Calculated properties

| Crystal | Symmetry | Case | Theory | Remark | Electron affinity [eV] |
|---|---|---|---|---|---|
| InAlO3 | R3c | (11-20) facet, 10.3 Å slab | PBEsol+D3(BJ) | - | 4.71 |
| Pb2OF2 | P42/nmc | (100) facet, 12.3 Å slab | GGA-PBEsol | - | 3.24 |
| WMoSSe3 | Pmc21 | free-standing 2D crystal, layer count 2 | r²SCAN+D3(BJ) | doubtful | 4.32 |
| Fr2AgAuCl6 | I4/mmm | (100) facet, 7.2 Å slab | HISS | - | 4.58 |
| Cs2CuAuCl2Br4 | I4/mmm | (100) facet, 14.9 Å slab | HSE | - | 4.92 |
| Pb3CdS4 | Imm2 | (100) facet, 4.1 Å slab | r²SCAN+rVV10 | - | 2.72 |
| SrAgBi | Pnma | (010) facet, 9.9 Å slab | HSE | - | 3.35 |
| InGaNAs | Pmc21 | (110) facet, 9.9 Å slab | GGA-PBEsol | - | 4.52 |
| AgInSe2 | R3m | (11-20) facet, 8.6 Å slab | vdW-DF-C09 | - | 4.69 |
| Mg2CdO3 | Cc | (010) facet, 15.1 Å slab | r²SCAN+D3(BJ)-ATM | - | 3.54 |
| LaTaO4 | I41/a | (101) facet, 9.7 Å slab | r²SCAN | - | 0.79 |
| Sr2AuN | R3m | (11-20) facet, 7.6 Å slab | LDA | - | 2.23 |
| RaSrCdSb2 | Cmc21 | (010) facet, 9.4 Å slab | HISS | - | 1.70 |
| Na2CdSTe | P3m1 | (11-20) facet, 6.8 Å slab | r²SCAN+SOC | - | 2.88 |
| Sr3CaS4 | P4/mmm | (110) facet, 8.8 Å slab | r²SCAN+D3(BJ)-ATM | - | 1.77 |
| GeSi5 | P2/c | (001) facet, 12.3 Å thick hydrogen-passivated film | SG4 | - | 3.88 |
| Ge4S2SeTe | R3m | (11-20) facet, 3.9 Å slab | HSE | - | 3.70 |
| K2TiF5 | Immm | (100) facet, 6.0 Å slab | r²SCAN | - | 1.93 |
| Cd3SeTe2 | Cc | (010) facet, 13.5 Å slab | GGA-PBEsol | - | 4.24 |
| GaTaO4 | Pna21 | (010) facet, 13.9 Å slab | HSE | - | 4.30 |
| HfTi2SiO8 | Cmm2 | (100) facet, 9.6 Å slab | HSE | - | 5.56 |
| Cd2Zn3Se2Te3 | Cm | (010) facet, 8.6 Å slab | r²SCAN+D3(BJ) | - | 3.68 |
| BaHOBr | Pnma | (010) facet, 10.8 Å slab | HSEsol+SOC | - | 1.19 |
| LiSrP | P-6m2 | (11-20) facet, 8.5 Å slab | HSE | - | 2.15 |
| La3AuS6 | P-1 | (110) facet, 10.7 Å slab | HSE | doubtful: the cells may differ in a second way, such as a distortion that only some of them made, so their differences needn't come from the stated change | 4.33 |
| Cs2Li3Br5 | C2/m | (010) facet, 8.7 Å slab | HSE | - | 1.49 |
| Ga3P2As | Cc | (010) facet, 5.8 Å slab | HSE | - | 4.71 |
| TiSi2C3 | Imm2 | (010) surface, 9.6 Å film | HSE | - | 5.08 |
| Pb5CdS6 | C2/m | (010) surface, 18.5 Å film | HSE | - | 3.59 |
| Cs2TlSb | Imm2 | (100) facet, 9.2 Å slab | PBEsol+D3(BJ) | - | 1.22 |
| Co2BiO6 | P-31m | (11-20) surface, 4.9 Å film | HSE | doubtful | 6.34 |
| antifluorite Mg2Ge | Fm-3m | (110) surface, 11.2 Å film | HISS | - | 3.47 |